First-principles data

crystal  space group  method  result
CoFeNiPd  Pmmm  revPBE  electronic DOS in a window of about ±0.2 eV centered on the Fermi energy 0.661 states/eV per atom; Fermi velocity averaged over the Fermi surface 3.420 10⁵ m/s; spin polarisation near the Fermi level -58.15 %; largest local spin magnetic moment μ_spin 2.864 μ_B
magnesium ditelluride  P6_3/mmc  r²SCAN  theoretical VBM–CBM gap 0.00 eV